formation of Ti(CH3)* and an adsorbed chlorine atom from Ti(CH3)Cl* on silicon-terminated C49-type TiSi2(021) (Miller indices for a < c < b)
functional: harmonic transition-state theory on optB88-vdW//rev-vdW-DF2
remark: the same calculation in rev-vdW-DF2 missed its lab check on barriers
base-10 logarithm of the forward reaction rate constant in s⁻¹ at 200 °C: 4.8
base-10 logarithm of the forward reaction rate constant in s⁻¹ at 300 °C: 6.3
base-10 logarithm of the forward reaction rate constant in s⁻¹ at 400 °C: 7.3
log10 of the reverse rate coefficient in s⁻¹ per surface site at 300 °C, for unit coverages of the reacting species: 9.5

quartz (silica) [No. 154], S_O, charge +1, spin 1/2, about C1 symmetry, nucleus: S with 2 Si at 2.17 to 2.18 Å, part of the defect and with the most spin
functional: HSE06
CQ(³³S): -33.7 MHz
quadrupolar asymmetry parameter ηQ: 0.55
atomic spin population (Voronoi partitioning): 0.834 electrons
s contribution to the site's PAW-sphere spin magnetisation: 0.018 electrons
p-orbital spin population in the atom's PAW sphere: 0.515 electrons
d contribution to the site's PAW-sphere spin magnetisation: 0.001 electrons

vapor-phase ligand metathesis of MoOCl4 with SiH(CH3)3 giving MoH(O)Cl3 and SiCl(CH3)3
functional: transition-state theory with Eckart tunneling on PW6B95-D3(BJ)//ωB97X-D3(BJ)
remark: not checked against measurements
log10 k at 100 °C (high-pressure limit, k in cm³ molecule⁻¹ s⁻¹): -20.9
log10 k at 200 °C (high-pressure limit, k in cm³ molecule⁻¹ s⁻¹): -19.6
log10 k at 300 °C (high-pressure limit, k in cm³ molecule⁻¹ s⁻¹): -18.8
log10 k at 400 °C (high-pressure limit, k in cm³ molecule⁻¹ s⁻¹): -18.1

InGaZnO4 (amorphous, quench rate = 270 K/ps), 96 O atoms, defect-free, melt-quenched sample 8
functional: HSE06 on r²SCAN geometries
remark: such values missed their lab check; a learned potential made the glass
mean absolute ¹⁷O quadrupolar coupling constant C_Q over all sites: 3.94 MHz
site-averaged magnitude of the ¹⁷O NMR quadrupolar coupling C_Q (53 sites with 3 metal atoms in the first coordination shell): 4.81 MHz
site-averaged magnitude of the ¹⁷O NMR quadrupolar coupling C_Q (42 sites with 4 metal atoms in the first coordination shell): 2.84 MHz

amorphous HfO2 surface with an F coverage of 6.7 nm⁻², etch step *HfF4 + HCl(g) → *HfF4-Cl + H (on 1 O) (HCl splitting its H-Cl bond), site with one Hf atom initially bonded to three O (1.96, 2.03, 2.03 Å) and four F (2.16, 2.18, 2.25, 2.43 Å), 1.19 nm² surface cell
functional: r²SCAN+rVV10
remark: not checked against measurements; a barrierless path may exist; a higher saddle may lie on the way; one patch of a glass that a learned potential made; one site of one small amorphous model; other bonds change too; the product isn't quite the equation's; the saddle covers only a later part of the step; the saddle covers only part of the step; the saddle may be that of another motion; the surface is metastable, as it has a lower form
reverse barrier: 0.61 eV

a stack of amorphous HfO2 between Pt(111) electrodes
functional: r2SCAN
remark: one small model of the interface
interfacial electron transfer into the electrode per unit area (Bader charge analysis): 0.73 per nm²

Si(110):H (one H per top Si atom) after 2.4 nm⁻² of the H is displaced by Br, periodic surface cell, 1.25 nm² in area
functional: r²SCAN+rVV10
remark: this method missed its lab check on level shifts
shift of the vacuum level from the unmodified surface, relative to the potential deep in the slab: 0.46 eV

zincblende gallium antimonide [No. 216], W_i
functional: HSE06
remark: a lower state may be missing; a charge may not be stable; a further charge may be stable; this method missed its lab check
most positive thermodynamically stable charge state: 2 e

3C-silicon carbide [No. 216], Li_Si
functional: HSE06
free-to-bound emission linewidth at 300 K (hole capture in charge state -1): 0.40 eV

gas-phase dissociative ionization e⁻ + ZrCp2Me2 → ZrCp2Me⁺ + CH3 + 2 e⁻
functional: ωB97M-V//ωB97X-D3(BJ)
remark: not checked against measurements
thermochemical threshold Eth(0 K): 8.35 eV

hexagonal CuLi2P [No. 194], structure optimized with r2SCAN
functional: r2SCAN
vF (Fermi-surface average): 6.29 ×10⁵ m/s

displacement of 3 H2O from [Cu(H2O)6]²⁺(aq) by C4H4O6²⁻(aq) to form [Cu(C4H4O6)(H2O)3](aq), ligand, in any protonation state: L-tartrate
functional: LC-ωPBE-D3(BJ)/SMD//B3LYP-D4 with no outer waters
remark: the same calculation in ωB97M-V/SMD missed its lab check; the method's mean absolute error on like measurements is 8.8 log units
log stability constant (log₁₀ K) at 25 °C: 14.9

layer of atomic F on the Rh(111) surface, F coverage of 10.6 atoms/nm²
functional: rev-vdW-DF2
remark: this method missed its lab check on pure metals
mean adsorption energy per F atom (F taken from gaseous HF minus ½ H2, negative if exothermic): 0.27 eV

antipolar orthorhombic Pbca HfO2 with a samarium cation fraction of 12.5% and a compensating oxygen-vacancy concentration of 3.12% of O sites, unstressed, disorder represented by a single Hf28Sm4O62 quasirandom cell
functional: r²SCAN+rVV10
remark: not checked against measurements
shortest pseudocubic lattice parameter: 5.067 Å
intermediate-length cell edge in the pseudocubic setting: 5.127 Å
pseudocubic long-axis length: 5.233 Å

surface reaction CHNC_ads → CNC_ads + H_ads on single-crystal Co(0001)
functional: harmonic transition-state theory on RPBE//rev-vdW-DF2
base-10 logarithm of the forward reaction rate constant in s⁻¹ at 200 °C: 6.3
base-10 logarithm of the forward reaction rate constant in s⁻¹ at 300 °C: 7.5
base-10 logarithm of the forward reaction rate constant in s⁻¹ at 400 °C: 8.4
log10 of the reverse rate coefficient in s⁻¹ per surface site at 300 °C, for unit coverages of the reacting species: 8.0

gaseous WCp2H⁺, triplet, cation of: bis(cyclopentadienyl)hydridotungsten
functional: ωB97M-V//ωB97X-D3(BJ)
remark: the singlet is spin-contaminated, so the true gap is probably about twice this
Eel(S = 0) − Eel(S = 1): 0.28 eV

SiO2-covered Si3N4, N atom (bonded to 3 Si at 1.69 to 1.78 Å; 2.9 Å from the defect's centre; 6.5 Å into the amorphous Si3N4 from the interface) at an N vacancy (charge -1; 4.6 Å into the amorphous Si3N4 from the interface) in a stack
functional: HSE06
remark: one small model of the interface
ground-state N partial charge from intrinsic atomic orbitals: -1.18 e

the aqueous cleavage of the Zn-O bond of Zn(OH)(H2O)2-OGa(OH)2(H2O) (a cluster model of an oxide of In, Ga, Zn or Sn, such as IGZO or ITO) by HF2⁻, 3 further explicit waters, etchant at 1 mol/L, an alternative to the lowest path found, a path on which the metal first binds the new group
functional: r²SCAN-D4/SMD//B3LYP-D4
remark: this method missed its lab check; the metal has fewer neighbors than in many solids, so may react far more easily than its film; the metal may hold too few waters; ωB97M-V's barriers on metals are below measured ones; forms with a further bridge, which can be much lower, were left out
effective activation Gibbs energy at 25 °C (maximum rise above the lowest preceding minimum, reactants included): 19.3 kJ/mol

bare (0001) β-Si3N4, C atom (bonded to 3 H and C) of intact adsorbed acetic acid, 0.67 nm⁻² coverage
functional: PBEsol ΔSCF on r²SCAN+rVV10 geometries
remark: not checked against measurements; the surface is metastable, as it has a lower form; at best metastable, as a reacted form is lower
chemical shift ΔEb of the carbon 1s binding energy relative to carbon bonded to 3 hydrogen atoms and to carbon in AcOH vapour: -1.18 eV

amorphous phase of In-Ga-Zn-O with 1:3:2 cation stoichiometry, O atom (bonded to 1 In and 2 Ga at 1.81 to 2.09 Å), defect-free, melt-quenched sample 4
functional: HSE06 on r²SCAN geometries
remark: such values missed their lab check; a learned potential made the glass
NQCC C_Q for ¹⁷O: 6.11 MHz

cubic gallium arsenide [No. 216], germanium on a gallium site at an antiphase domain boundary lying on (110), boundary with a lateral offset from the ideal structure, +1 charge state, energy at its bulk site set to zero
functional: PBEsol on rescaled r²SCAN geometries (VASP)
remark: not checked against measurements
site energy at 0.9 Å from the fault center with 1 Ga and 3 As neighbors: -0.318 eV
site energy ΔE for 4-fold As coordination, 3.0 Å from the central plane of the planar defect: 0.035 eV

PH3 on AlN(0001) terminated by a 3:1 mix of NH2 and NH3 on the top Al atoms, associative (non-dissociative) adsorption at 1.00 nm⁻²
functional: rev-vdW-DF2//r²SCAN+rVV10
remark: not checked against measurements; the slab has an unscreened polarization field
E_slab+ads − E_slab − E_ads,free: -0.20 eV

MoOBr3* dissociation to MoOBr2* and Br* on the Mo/N termination of β-Mo2N(001)
functional: harmonic transition-state theory on rev-vdW-DF2
remark: this method missed its lab check on barriers
base-10 logarithm of the forward reaction rate constant in s⁻¹ at 200 °C: 10.4
base-10 logarithm of the forward reaction rate constant in s⁻¹ at 300 °C: 10.8
base-10 logarithm of the forward reaction rate constant in s⁻¹ at 400 °C: 11.1
log10 of the reverse rate coefficient in s⁻¹ per surface site at 300 °C, for unit coverages of the reacting species: 11.0

bcc tungsten, Ag_W-V_W pair, at the energy minimum of the migration path
functional: RPBE
remark: the same calculation in PBEsol missed its lab check
trace of the relaxation volume tensor: -4.5 Å³

gaseous NbBr3⁻, anion of: niobium tribromide
functional: ωB97M-V//ωB97X-D3(BJ)
multiplicity of the electronic ground state: 4

monoclinic zirconia, Cl_O-F_i pair, charge +2, on the O site with 3 Zr at 2.05 to 2.16 Å, atom: Zr with 6 O at 2.04 to 2.38 Å, 1 F at 2.38 Å and 1 Cl at 2.47 Å, 2.4 Å from the defect
functional: PBEsol ΔSCF on r²SCAN geometries
remark: such values missed their lab check, which had only other elements
EB(Zr 3d) − EB(Zr 3d, perfect crystal): 0.62 eV

hexagonal Ga5Ta6 [No. 194], structure optimized with r2SCAN
functional: PBEsol
specific Sharvin conductance, (0001) plane: 0.399 ×10¹⁵ S/m²
specific Sharvin conductance, (10-10) plane: 0.314 ×10¹⁵ S/m²
specific Sharvin conductance, (11-20) plane: 0.316 ×10¹⁵ S/m²
specific Sharvin conductance, (10-11) plane: 0.385 ×10¹⁵ S/m²

B2 MgTl [No. 221], structure optimized with r2SCAN
functional: HSE06 + Boltzmann transport with a constant mean free path
remark: not checked against measurements
transverse orbital magnetoresistance ratio averaged over three axes for field times mean free path of 100 T nm: 1.7 %
transverse orbital magnetoresistance ratio averaged over three axes for field times mean free path of 1000 T nm: 41 %
orbital magnetoresistance with field parallel to current (average of three axes, B times mean free path = 100 T nm): 0.77 %
orbital magnetoresistance with field parallel to current (average of three axes, B times mean free path = 1000 T nm): 14 %

orthorhombic calcium monosilicide [No. 63], Ca–vacancy pair on the Si sublattice
functional: PBEsol + transition-state theory with r²SCAN vibrations
remark: the same calculation in r2SCAN missed its lab check on diffusion in compounds; a lower path may exist
base-10 logarithm of the b-axis defect diffusivity in cm²/s at 300 °C: -26.8

amorphous Al2O3 with 7.2 OH per nm², reaction O-H* + BCl3 → O-BCl2* + HCl, 1.11 nm² cell
functional: ωB97M-V//r²SCAN+rVV10
remark: r2SCAN+rVV10 missed its lab check on barriers; a lower path may exist; includes a surface proton's move; one patch of a glass that a learned potential made; other bonds change too; the saddle may be that of another motion; the slab has a lower form
surface reaction barrier starting from the adsorbed state: 0.68 eV

uncovered (0001) face of ruthenium, N atom (bonded to 2 C and Si) of intact adsorbed SiH3(NiPr2), 0.99 nm⁻² coverage
functional: r²SCAN on r²SCAN+rVV10 geometries
remark: at best metastable, as a reacted form is lower
ground-state QTAIM charge of N: -1.53 e
N Bader charge (core-hole state, incl. hole charge): -1.35 e
Bader electrons gained by the adsorbate upon core-hole creation (overestimates the charge transfer): 0.41

Ag at the Σ3 (112)[1-10] CTB in BCC Mo, substitutional at Mo site, 1.37 solute atoms/nm²
functional: r2SCAN
shortest Ag–Mo interatomic distance: 2.71 Å
net Bader charge of the Ag solute atom: -0.63 e
normal expansion relative to the clean grain boundary: 0.01 Å